{"compound": "Al2IrLa", "space_group": "Cmcm", "method": "DFT-r2SCAN", "principal component of the electric field gradient at the iridium site [×10²¹ V/m²]": 27.2, "EFG asymmetry parameter η at the Ir site": 0.22}
{"compound": "Au2Ca3Ge4", "space_group": "C2/m", "method": "DFT-r2SCAN", "principal component of the electric field gradient at the gold site [×10²¹ V/m²]": 32.0, "EFG asymmetry parameter η at the Au site": 0.06, "abs(C_Q) for Au [MHz]": 423, "highest Au NQR frequency [MHz]": 212}
{"compound": "Ba2Ni2Zn", "space_group": "C2/m", "method": "r2SCAN+rVV10", "principal component of the electric field gradient at the barium site [×10²¹ V/m²]": -7.27, "EFG asymmetry parameter η at the Ba site": 0.48, "abs(C_Q) for Ba [MHz]": 41.5, "highest Ba NQR frequency [MHz]": 21.5, "principal component of the electric field gradient at the nickel site [×10²¹ V/m²]": 4.94, "EFG asymmetry parameter η at the Ni site": 0.02}
{"compound": "Mg4PtRh", "space_group": "C2/m", "method": "DFT-r2SCAN", "principal component of the electric field gradient at the rhodium site [×10²¹ V/m²]": 0.40, "EFG asymmetry parameter η at the Rh site": 0.74, "principal component of the electric field gradient at the platinum site [×10²¹ V/m²]": -10.2, "EFG asymmetry parameter η at the Pt site": 0.33}
{"compound": "AgAu4Zn4", "space_group": "I4/m", "method": "DFT-r2SCAN", "principal component of the electric field gradient at the gold site [×10²¹ V/m²]": 5.02, "EFG asymmetry parameter η at the Au site": 0.40, "abs(C_Q) for Au [MHz]": 66.4, "highest Au NQR frequency [MHz]": 34.1}
{"compound": "Co2Ir2Rh", "space_group": "P-3m1", "method": "DFT-r2SCAN", "principal component of the electric field gradient at the rhodium site [×10²¹ V/m²]": 0.22}
{"compound": "AuMg4PdRh2", "space_group": "R-3m", "method": "DFT-r2SCAN", "principal component of the electric field gradient at the gold site [×10²¹ V/m²]": 1.03, "EFG asymmetry parameter η at the Au site": 0.00, "abs(C_Q) for Au [MHz]": 13.6, "highest Au NQR frequency [MHz]": 6.81}
{"compound": "Ge2PtRuY", "space_group": "I-4m2", "method": "DFT-r2SCAN", "principal component of the electric field gradient at the platinum site [×10²¹ V/m²]": 3.51, "EFG asymmetry parameter η at the Pt site": 0.00}
{"compound": "Au3K3Sb2", "space_group": "R-3m", "method": "r2SCAN+rVV10", "principal component of the electric field gradient at the gold site [×10²¹ V/m²]": -39.0, "EFG asymmetry parameter η at the Au site": 0.27, "abs(C_Q) for Au [MHz]": 516, "highest Au NQR frequency [MHz]": 261}
{"compound": "In2IrNd", "space_group": "Cmcm", "method": "DFT-r2SCAN", "principal component of the electric field gradient at the iridium site [×10²¹ V/m²]": 13.9, "EFG asymmetry parameter η at the Ir site": 0.61, "abs(C_Q) for Ir [MHz]": 274, "highest Ir NQR frequency [MHz]": 145}
{"compound": "AuRb2Sb", "space_group": "Cmcm", "method": "r2SCAN+rVV10", "principal component of the electric field gradient at the gold site [×10²¹ V/m²]": -49.7, "EFG asymmetry parameter η at the Au site": 0.07}
{"compound": "BaCaPdSr2", "space_group": "P4/mmm", "method": "DFT-r2SCAN", "principal component of the electric field gradient at the palladium site [×10²¹ V/m²]": -0.79, "EFG asymmetry parameter η at the Pd site": 0.00, "abs(C_Q) for Pd [MHz]": 12.6, "highest Pd NQR frequency [MHz]": 3.77}
{"compound": "La2PtAgGe4", "space_group": "Amm2", "method": "DFT-r2SCAN", "principal component of the electric field gradient at the platinum site [×10²¹ V/m²]": 2.54, "EFG asymmetry parameter η at the Pt site": 0.74}
{"compound": "Au2CuPd", "space_group": "P4/mmm", "method": "DFT-r2SCAN", "principal component of the electric field gradient at the gold site [×10²¹ V/m²]": 2.47, "EFG asymmetry parameter η at the Au site": 0.00, "abs(C_Q) for Au [MHz]": 32.7, "highest Au NQR frequency [MHz]": 16.3}
{"compound": "Cl9Cs3Cu2Hg", "space_group": "P-3m1", "method": "r2SCAN+U+rVV10", "principal component of the electric field gradient at the mercury site [×10²¹ V/m²]": -1.61, "EFG asymmetry parameter η at the Hg site": 0.00, "abs(C_Q) for Hg [MHz]": 15.0, "highest Hg NQR frequency [MHz]": 7.51}
{"compound": "AuRhTe2", "space_group": "R-3m", "method": "r2SCAN+rVV10", "principal component of the electric field gradient at the gold site [×10²¹ V/m²]": -42.5, "EFG asymmetry parameter η at the Au site": 0.00, "abs(C_Q) for Au [MHz]": 562, "highest Au NQR frequency [MHz]": 281}
{"compound": "HfPt7Si2", "space_group": "I4/mmm", "method": "DFT-r2SCAN", "principal component of the electric field gradient at the hafnium site [×10²¹ V/m²]": -2.17, "abs(C_Q) for Hf [MHz]": 177, "highest Hf NQR frequency [MHz]": 37.9, "principal component of the electric field gradient at the silicon site [×10²¹ V/m²]": 0.36}
{"compound": "As4AuLa2Rh3", "space_group": "P-4m2", "method": "DFT-r2SCAN", "principal component of the electric field gradient at the gold site [×10²¹ V/m²]": -2.91, "EFG asymmetry parameter η at the Au site": 0.00}
{"compound": "AuGa4PtY2", "space_group": "Amm2", "method": "DFT-r2SCAN", "principal component of the electric field gradient at the platinum site [×10²¹ V/m²]": 11.0, "EFG asymmetry parameter η at the Pt site": 0.26, "principal component of the electric field gradient at the gold site [×10²¹ V/m²]": 8.93, "EFG asymmetry parameter η at the Au site": 0.42, "abs(C_Q) for Au [MHz]": 118, "highest Au NQR frequency [MHz]": 60.8}
{"compound": "La4RhPt", "space_group": "C2/c", "method": "DFT-r2SCAN", "principal component of the electric field gradient at the platinum site [×10²¹ V/m²]": 22.7, "EFG asymmetry parameter η at the Pt site": 0.78}
{"compound": "IrS3Sn", "space_group": "P21/m", "method": "r2SCAN+rVV10", "principal component of the electric field gradient at the iridium site [×10²¹ V/m²]": 9.94, "EFG asymmetry parameter η at the Ir site": 0.29, "abs(C_Q) for Ir [MHz]": 196, "highest Ir NQR frequency [MHz]": 99.4}
{"compound": "BaPt4Sn2", "space_group": "I4/mcm", "method": "DFT-r2SCAN", "principal component of the electric field gradient at the platinum site [×10²¹ V/m²]": -15.3, "EFG asymmetry parameter η at the Pt site": 0.99}
{"compound": "Ge10Os4Tm5", "space_group": "P4/mbm", "method": "DFT-r2SCAN", "principal component of the electric field gradient at the osmium site [×10²¹ V/m²]": -10.1, "EFG asymmetry parameter η at the Os site": 0.52, "abs(C_Q) for Os [MHz]": 209, "highest Os NQR frequency [MHz]": 109}
{"compound": "Pt2NiIn", "space_group": "P4/mmm", "method": "DFT-r2SCAN", "principal component of the electric field gradient at the platinum site [×10²¹ V/m²]": -13.4, "EFG asymmetry parameter η at the Pt site": 0.84}